{"compound": "monoclinic WCS", "space_group": "C2/m", "system": "at a pressure of 7.5 GPa", "method": "DFT (r2SCAN)", "volume [Å³ per atom]": 11.5}
{"compound": "Co", "space_group": "Fm-3m", "system": "-2.4% biaxial strain in the (001) plane", "method": "PW91", "net moment [μB per atom]": 1.65, "experiment": "unstrained Co (fcc, Fm-3m): saturation moment per atom 1.7 μB (bulk phase value)"}
{"compound": "tetragonal GaMoAs", "space_group": "I4mm", "system": "biaxially strained by +1.6% in the (110) plane", "method": "DFT-PBE", "calculated band gap [eV]": 0.00}
{"compound": "cubic Sn3Sr", "space_group": "Pm-3m", "method": "SevenNet-l3i5 (machine-learned potential)", "remark": "without LO-TO splitting", "top optical phonon [cm⁻¹]": 126}